DFT-PBEsol predicts that Ag3AuTeSe (space group R3) (under biaxial strain of +1.6% in the (0001) plane) (remark: without LO-TO splitting) has a highest-frequency Γ mode without LO–TO splitting of 199 cm-1.
r2SCAN+D3(BJ) predicts that vanadium cadmium iodide (VCdI4) (space group C2/m) (remark: without LO-TO splitting) has a highest-frequency Γ mode without LO–TO splitting of 201 cm-1.
r2SCAN+D3(BJ) gives hexagonal germanium dioxide (under biaxial strain of -3% in the (0001) plane) an E(ε) − E(0) of 6.110 meV atom⁻¹ and a mean biaxial stress (tension positive) of -2.564 GPa.
DD-r2SCANH predicts that Ra2TlTaO6 (space group Fm-3m) has a calculated energy band gap of 4.2 eV.